Simulation summary

Formula & Symmetry & Case & Theory & Remark & Result \\
\hline
ScRuPb$_2$O$_6$ & P2$_1$/c & neutral missing scandium atom, 40-atom supercell & LDA & not the ground state & mean density of states in a window of roughly ±0.4 eV centred on E$_{F}$ 0.516 states/eV per atom; cell spin magnetic moment 0.014 Bohr magnetons; maximum local spin moment 0.010 Bohr magnetons \\
Zn$_{2}$TiHf & No. 225 & neutral Hf vacancy ($\mathrm{V_{Hf}}$), 32-atom host supercell & r²SCAN & - & mean density of states in a window of roughly ±0.4 eV centred on E$_{F}$ 0.697 states/eV per atom \\
RhCo2NiAl4 & R-3m & - & PBEsol+SOC & - & mean density of states in a window of roughly ±0.4 eV centred on E$_{F}$ 0.505 states/eV per atom; maximum local spin moment 0.446 Bohr magnetons; highest atom-resolved orbital moment m$_{L}$ in absolute value 0.021 Bohr magnetons \\
V2TiMoO8 & Immm & - & r²SCAN & - & mean density of states in a window of roughly ±0.4 eV centred on E$_{F}$ 0.382 states/eV per atom; spin polarisation in the vicinity of the Fermi level 97.17 %; maximum local spin moment 1.238 Bohr magnetons \\